Calculated properties

r²SCAN gives Ca9Pd (P63/mcm) (remark: the magnetic order is undecided) a largest atomic moment of 0.06 μB, a magnetisation of 0.00 T and a size of the spin polarisation at Fermi level of 0.00 %.
r2SCAN+rVV10 predicts that FeOCl-type titanium nitride bromide has a density of 4.30 g/cm³, an energy above competing phases of -47 meV/atom and a cohesive energy of 5.37 eV/atom.
GGA-PBEsol predicts that La2IrB2 (Immm) has a volume of 23 Å³ per atom.
r²SCAN predicts that Pt2AuO6 (Pnnm) has a magnetic moment of 0.0 μB per atom.